Calculated properties

At the HSE06 on r²SCAN geometries level, an O atom (bonded to 1 In and 2 Ga; 2.46 Å from the defect) at an O vacancy with one H 4.2 Å away (charge -1; as H on metal; the missing O was bonded to 2 In and 2 Ga; the metals nearest to the vacant site are In at 1.6 Å, Zn at 1.8 Å, Ga at 1.9 Å, Ga at 3.1 Å and Ga at 3.6 Å) in amorphous In-Ga-Zn oxide (In:Ga:Zn = 2:3:1) (remark: such values missed their lab check; a learned potential made the glass; it may ionize in a larger cell; metals trap two of the electrons, and in HSE06 such forms are almost never as stable as charge +1) shows an oxygen-17 quadrupolar coupling C_Q of 5.71 MHz.
At the DFT-r2SCAN level, an O atom (bonded to 3 In and 1 Ga; 2.93 Å from the defect) at an O vacancy with one H 2.9 Å away (charge -1; as H on metal; the missing O was bonded to 1 In, 1 Ga and 2 Zn; the metals nearest to the vacant site are Ga at 1.7 Å, In at 1.9 Å, Zn at 2.2 Å, Zn at 2.3 Å and In at 3.6 Å) in amorphous 3:2:1 indium-gallium-zinc oxide (remark: such values missed their lab check; a learned potential made the glass; it may ionize in a larger cell; metals trap two of the electrons, and in HSE06 such forms are almost never as stable as charge +1) shows an oxygen-17 quadrupolar coupling C_Q of 1.32 MHz and an EFG asymmetry parameter η of 0.21.
According to LAK on r²SCAN geometries, an O atom (bonded to 1 Ga and 3 Zn; 3.30 Å from the defect) at an O vacancy holding two H (charge 0; as two H on metals; the missing O was bonded to 4 Zn; nearest metals Zn at 1.6 Å, Zn at 1.8 Å, Zn at 2.3 Å, Zn at 2.6 Å and Zn at 3.4 Å) in a-GaZnO (Ga:Zn = 1:2) (remark: such values missed their lab check; a learned potential made the glass) has an oxygen-17 quadrupolar coupling C_Q of 2.53 MHz.
At the DFT-r2SCAN level, an O atom (neighbours Ga at 1.94 Å (which has 4 O), Zn at 1.97 Å (4 O), Zn at 2.06 Å (4 O), Zn at 2.13 Å (4 O); 2.93 Å from the defect) at an O vacancy holding one H (charge +1; as H on metal; the missing O was bonded to 1 Ga and 2 Zn; nearest metals Ga at 1.8 Å, Zn at 2.1 Å, Zn at 2.8 Å, Zn at 3.2 Å and Zn at 3.3 Å) in amorphous 1:1:4 indium-gallium-zinc oxide (remark: such values missed their lab check; a learned potential made the glass) shows an oxygen-17 quadrupolar coupling C_Q of 2.70 MHz and an EFG asymmetry parameter η of 0.44.
At the HSE06 on r²SCAN geometries level, an O atom (bonded to 3 Ga; 3.96 Å from the defect) at interstitial H (charge -1; as H on metal; nearest metals Ga at 1.6 Å, In at 2.5 Å, In at 2.8 Å, In at 3.0 Å and Ga at 3.2 Å) in a-InGaO (In:Ga = 2:1) (remark: such values missed their lab check; a learned potential made the glass; usually not the lowest form at this charge) shows an oxygen-17 quadrupolar coupling C_Q of 5.50 MHz.
At the LAK on r²SCAN geometries level, an O atom (neighbours In at 2.14 Å (which has 5 O), In at 2.15 Å (5 O), In at 2.26 Å (6 O), In at 2.40 Å (5 O); 2.37 Å from the defect) at an O vacancy (charge +2; the missing O was bonded to 4 In; nearest metals In at 2.1 Å, In at 2.2 Å, In at 2.5 Å, In at 2.6 Å and Zn at 3.4 Å) in amorphous In-Ga-Zn oxide (In:Ga:Zn = 10:1:1) (remark: such values missed their lab check; a learned potential made the glass) shows an oxygen-17 quadrupolar coupling C_Q of 4.05 MHz and an EFG asymmetry parameter η of 0.27.
According to LAK on r²SCAN geometries, an O atom (bonded to 3 Ga; 2.82 Å from the defect) at an O vacancy with one H 3.0 Å away (charge -1; as H on metal; the missing O was bonded to 3 Ga; the metals nearest to the vacant site are Ga at 1.5 Å, Ga at 1.8 Å, Ga at 2.3 Å, Ga at 3.2 Å and Ga at 3.5 Å) in amorphous Ga2O3 (remark: such values missed their lab check; a learned potential made the glass; metals trap two of the electrons) has an oxygen-17 quadrupolar coupling C_Q of 5.44 MHz.
At the DFT-r2SCAN level, an O atom (bonded to 3 Ga; 3.28 Å from the defect) at an O vacancy (charge +2; the missing O was bonded to 3 In and 1 Ga; nearest metals In at 2.4 Å, In at 2.5 Å, In at 2.5 Å, Ga at 2.5 Å and Ga at 3.2 Å) in amorphous 1:4:1 indium-gallium-zinc oxide (remark: such values missed their lab check; a learned potential made the glass; includes a lasting rearrangement of the glass) shows an oxygen-17 quadrupolar coupling C_Q of 3.24 MHz and an EFG asymmetry parameter η of 0.72.
At the LAK on r²SCAN geometries level, an O atom (of a hydroxyl; neighbours Zn at 2.08 Å (which has 5 O), In at 2.10 Å (5 O), Zn at 2.22 Å (4 O); H at 1.016 Å; 1.02 Å from the defect) at interstitial H (charge -1; as a hydroxyl; nearest metals Zn at 2.2 Å, In at 2.4 Å, Zn at 2.4 Å, Zn at 2.7 Å and Zn at 3.0 Å) in amorphous 1:1:2 indium-gallium-zinc oxide (remark: such values missed their lab check; a learned potential made the glass; it may ionize in a larger cell; metals trap two of the electrons, and in HSE06 such forms are almost never as stable as charge +1) shows an oxygen-17 quadrupolar coupling C_Q of 5.14 MHz and an EFG asymmetry parameter η of 0.67.
At the HSE06 on r²SCAN geometries level, an O atom (neighbours Zn at 2.03 Å (which has 4 O), Zn at 2.14 Å (4 O), In at 2.16 Å (5 O), In at 2.18 Å (6 O); 2.6 Å from the defect) at an O vacancy holding one H (charge -1; as H on metal; the missing O was bonded to 3 In and 1 Zn; nearest metals In at 2.1 Å, In at 2.1 Å, In at 2.4 Å, Zn at 2.4 Å and Zn at 3.0 Å) in amorphous InGaZnO4 (remark: such values missed their lab check; a learned potential made the glass; it may ionize in a larger cell; metals trap two of the electrons, and in HSE06 such forms are almost never as stable as charge +1) shows an oxygen-17 quadrupolar coupling C_Q of -3.64 MHz and an EFG asymmetry parameter η of 0.69.
According to HSE06 on r²SCAN geometries, an O atom (bonded to 2 Ga and 1 Zn; 2.75 Å from the defect) (the higher in coupling of 2 such) at an O vacancy (charge 0; the missing O was bonded to 3 Ga; nearest metals Ga at 1.4 Å, Ga at 1.6 Å, Ga at 2.0 Å, Zn at 3.4 Å and Ga at 3.5 Å) in a-GaZnO (Ga:Zn = 2:1) (remark: such values missed their lab check; a learned potential made the glass) has an oxygen-17 quadrupolar coupling C_Q of 5.72 MHz.
At the HSE06 on r²SCAN geometries level, an O atom (bonded to 2 In and 1 Ga; 2.90 Å from the defect) at an O vacancy (charge 0; the missing O was bonded to 2 In and 1 Ga; nearest metals Ga at 1.5 Å, In at 1.8 Å, In at 2.3 Å, Ga at 3.4 Å and Ga at 3.4 Å) in a-InGaO (In:Ga = 1:2) (remark: such values missed their lab check; a learned potential made the glass) shows an oxygen-17 quadrupolar coupling C_Q of 5.29 MHz.
According to LAK on r²SCAN geometries, an O atom (neighbours Zn at 2.04 Å (which has 5 O), Zn at 2.07 Å (4 O), In at 2.08 Å (5 O), Zn at 2.15 Å (4 O); 2.41 Å from the defect) at an O vacancy (charge +2; the missing O was bonded to 1 In and 3 Zn; nearest metals Zn at 2.2 Å, Zn at 2.2 Å, Zn at 2.3 Å, In at 2.4 Å and Zn at 3.0 Å) in amorphous In-Ga-Zn oxide (In:Ga:Zn = 1:3:6) (remark: such values missed their lab check; a learned potential made the glass; includes a lasting rearrangement of the glass) has an oxygen-17 quadrupolar coupling C_Q of -2.14 MHz and an EFG asymmetry parameter η of 0.54.
At the HSE06 on r²SCAN geometries level, an O atom (bonded to 3 Ga; 3.78 Å from the defect) at an O vacancy (charge +2; the missing O was bonded to 3 Ga; nearest metals Ga at 1.4 Å, Ga at 2.2 Å, Ga at 2.4 Å, Ga at 3.4 Å and Ga at 3.5 Å) in a-InGaO (In:Ga = 1:5) (remark: such values missed their lab check; a learned potential made the glass; the structure isn't a minimum in HSE06; includes a lasting rearrangement of the glass) shows an oxygen-17 quadrupolar coupling C_Q of 5.43 MHz.
At the HSE06 on r²SCAN geometries level, an O atom (bonded to 1 In and 3 Zn at 1.90 to 2.14 Å) in amorphous In-Zn oxide (In:Zn = 1:1) (defect-free, quenched sample 6) (remark: such values missed their lab check; a learned potential made the glass) shows an oxygen-17 quadrupolar coupling C_Q of -1.82 MHz.
At the DFT-r2SCAN level, an O atom (bonded to 2 In and 1 Ga; 3.70 Å from the defect) at interstitial H (charge -1; as H on metal; nearest metals Zn at 1.6 Å, Ga at 1.8 Å, Ga at 2.6 Å, Ga at 3.2 Å and In at 3.2 Å) in amorphous 1:2:1 indium-gallium-zinc oxide (remark: such values missed their lab check; a learned potential made the glass; usually not the lowest form at this charge; includes a lasting rearrangement of the glass) shows an oxygen-17 quadrupolar coupling C_Q of 5.14 MHz and an EFG asymmetry parameter η of 0.55.
According to LAK on r²SCAN geometries, an O atom (bonded to 3 Zn; 2.91 Å from the defect) at an O vacancy holding one H (charge -1; as H on metal; the missing O was bonded to 4 Zn; nearest metals Zn at 1.6 Å, Zn at 1.8 Å, Zn at 1.8 Å, Zn at 2.5 Å and Zn at 3.4 Å) in amorphous Ga-Zn oxide (Ga:Zn = 1:5) (remark: such values missed their lab check; a learned potential made the glass; metals trap two of the electrons, and in HSE06 such forms are almost never as stable as charge +1) has an oxygen-17 quadrupolar coupling C_Q of 4.21 MHz.
At the HSE06 on r²SCAN geometries level, an O atom (bonded to 4 In; 3.77 Å from the defect) at interstitial H (charge -1; as H on metal; nearest metals In at 1.7 Å, In at 2.5 Å, In at 3.1 Å, In at 3.3 Å and In at 3.4 Å) in a-InZnO (In:Zn = 5:1) (remark: such values missed their lab check; a learned potential made the glass; usually not the lowest form at this charge; includes a lasting rearrangement of the glass) shows an oxygen-17 quadrupolar coupling C_Q of 1.88 MHz.
According to DFT-r2SCAN, an O atom (bonded to 3 Ga at 1.86 to 1.91 Å) in a-GaZnO (Ga:Zn = 5:1) (pristine structure from quench run 4) (remark: such values missed their lab check; a learned potential made the glass) has an oxygen-17 quadrupolar coupling C_Q of 5.43 MHz and an EFG asymmetry parameter η of 0.30.
At the LAK on r²SCAN geometries level, an O atom (bonded to 2 In and 1 Ga; 3.80 Å from the defect) at an O vacancy holding one H (charge -1; as H on metal; the missing O was bonded to 1 In and 3 Zn; nearest metals Zn at 1.7 Å, Zn at 1.9 Å, In at 2.0 Å, Zn at 2.1 Å and Zn at 3.3 Å) in amorphous In-Ga-Zn oxide (In:Ga:Zn = 3:1:2) (remark: such values missed their lab check; a learned potential made the glass; it may ionize in a larger cell; metals trap two of the electrons, and in HSE06 such forms are almost never as stable as charge +1) shows an oxygen-17 quadrupolar coupling C_Q of 4.25 MHz.
According to HSE06 on r²SCAN geometries, an O atom (bonded to 2 Ga and 1 Zn; to 3 Ga and 1 Zn without the defect; 3.91 Å from the defect) at interstitial H (charge -1; as a hydroxyl; nearest metals Ga at 2.4 Å, Ga at 2.6 Å, Zn at 2.7 Å, Ga at 2.8 Å and Ga at 2.8 Å) in a-GaZnO (Ga:Zn = 1:1) (remark: such values missed their lab check; a learned potential made the glass; metals trap two of the electrons) has an oxygen-17 quadrupolar coupling C_Q of 5.52 MHz.
At the DFT-r2SCAN level, an O atom (bonded to 3 In and 1 Zn at 2.00 to 2.28 Å) in a-InZnO (In:Zn = 2:1) (pristine structure from quench run 6) (remark: such values missed their lab check; a learned potential made the glass) shows an oxygen-17 quadrupolar coupling C_Q of 2.32 MHz and an EFG asymmetry parameter η of 0.71.
At the HSE06 on r²SCAN geometries level, an O atom (bonded to 1 In and 2 Ga; 2.96 Å from the defect) at an O vacancy holding one H (charge -1; as H on metal; the missing O was bonded to 1 In and 3 Zn; nearest metals In at 1.6 Å, Zn at 2.0 Å, Zn at 2.0 Å, Zn at 2.2 Å and Zn at 3.1 Å) in amorphous In-Ga-Zn oxide (In:Ga:Zn = 2:1:3) (remark: such values missed their lab check; a learned potential made the glass; it may ionize in a larger cell; metals trap two of the electrons, and in HSE06 such forms are almost never as stable as charge +1) shows an oxygen-17 quadrupolar coupling C_Q of 4.58 MHz.
At the DFT-r2SCAN level, an O atom (bonded to 4 In at 2.07 to 2.41 Å) in amorphous 4:1:1 indium-gallium-zinc oxide (pristine structure from quench run 7) (remark: such values missed their lab check; a learned potential made the glass) shows an oxygen-17 quadrupolar coupling C_Q of 2.50 MHz and an EFG asymmetry parameter η of 0.56.